[harmonic transition-state theory on r2SCAN+rVV10//rev-vdW-DF2] the reaction Rh(EtCp)(cod)* → Rh(cyclo[C(CHCH3)CHCHCHCH])(cod)* + H* on Rh(211) precovered with 1.1 (EtCp) per nm², 1.78 nm² cell, cod: 1,5-cyclooctadiene (remark: the same calculation in rev-vdW-DF2 missed its lab check on clean surfaces' barriers; an adsorbate's ring lies on the surface, and has nearly left its metal; the slab's lower magnetic state isn't used; may be too fast, as any rise to the separated fragments isn't counted): log10 kf(200 °C) in s⁻¹ = 8.7, log10 kf(300 °C) in s⁻¹ = 9.3, log10 kf(400 °C) in s⁻¹ = 9.7
[harmonic transition-state theory on optB88-vdW//rev-vdW-DF2] loss of one H atom from adsorbed CH3OH to the Ru(0001) surface, leaving CH3O* and H*, at a CO precoverage of 5.9 per nm², slab cell with a surface area of 1.02 nm² (remark: the same calculation in rev-vdW-DF2 missed its lab check on clean surfaces' barriers): log10 kf(200 °C) in s⁻¹ = 4.3, log10 kf(300 °C) in s⁻¹ = 5.8, log10 kf(400 °C) in s⁻¹ = 6.9, log10(k_rev/s⁻¹) at 300 °C, per site at unit coverages = 1.3